Calculated properties

| Formula | Symmetry | Case | Theory | Remark | Result |
|---|---|---|---|---|---|
| bare NiAl(110) | - | C atom (bonded to H, N and 2 C; one of 2 alike) of intact adsorbed SiH3(NiPr2), coverage 1.08 per nm² | r2SCAN+rVV10 | partly dissociated, with a bond stretched by over 18% | carbon–hydrogen bond length 1.10 Å; carbon–nitrogen bond length 1.48 Å; shortest C–C bond length 1.52 Å; longest C-C bond distance 1.53 Å; height z (z = 0 at the top heavy atom of the adsorbate-free surface) 3.3 Å |
| L12 LaPd3 | Pm-3m | r2SCAN structure | HSE06 | - | ρλ at constant λ 19.0 ×10⁻¹⁶ Ω m² |
| 2H-WS2 | P63/mmc | K on W's site, in the growth that favours it most, with chemical potentials relative to the elements of -2.6 eV for K and -2.74 eV for W | r2SCAN+rVV10 with HSE06 band edges | the defect may not keep this charge in a larger cell; an unsure finite-size correction; not checked against measurements | energy of formation for net charge -4 with the electron chemical potential at the VBM 11.57 eV |
| the gas-phase reaction CH3CH2OH + Si(CH3)(OSiH3)3 → CH4 + Si(OSiH3)3(OCH2CH3) | - | second reactant: a molecular model of a methyl; surface modeled: a low-k organosilicate | ωB97X-D3(BJ) | - | bond length r(H–O) (reactant 1, reacting bond) 0.96 Å; H–O Mayer bond order in the first reactant (reacting bond) 0.98; internuclear distance of the reacting Si–C bond in the second reactant 1.84 Å; BO_Mayer(Si–C) of the reacting bond in reactant 2 1.22; Hirshfeld stockholder charge on the Si atom where the second reactant reacts 0.57 e |
| the gas-phase dissociative electron attachment e⁻ + IrMeCl2 → IrCl2⁻ + CH3 | - | - | ωB97M-V//ωB97X-D3(BJ) | not checked against measurements | thermochemical reaction threshold ΔE(0 K) -0.80 eV |
| the (30-32)[1-210] symmetric tilt grain boundary in hcp Zr | - | - | r2SCAN | this method missed its lab check; r2SCAN puts another bulk phase lower; a lower structure may exist; may depend on the cell's size | GBE (grain boundary energy) 0.546 J m⁻²; GB excess volume per unit area -0.01 Å |
| cyclo[C(CH3)(SiH2)CHCHCHCH]* → MeCp* + SiH2* on Si-terminated PtSi(011) (b < a < c) | - | - | harmonic transition-state theory on optB88-vdW//rev-vdW-DF2 | the same calculation in rev-vdW-DF2 missed its lab check on barriers | 200 °C forward rate constant, log10(k/s⁻¹) 2.9; 300 °C forward rate constant, log10(k/s⁻¹) 4.9; 400 °C forward rate constant, log10(k/s⁻¹) 6.3; log₁₀(k_−1/s⁻¹), reverse step, per site with θ = 1 for each reacting adsorbate, T = 300 °C 7.1 |
| Mo(110) + 3.6 F nm⁻² (terrace) | - | etch step *MoF4 + *F → MoF5(g) (the Mo is an adatom, and takes F from the terrace), lateral cell area of 1.12 nm² | r2SCAN+rVV10 | - | ΔE_ZPE for the activation barrier 0.00 eV |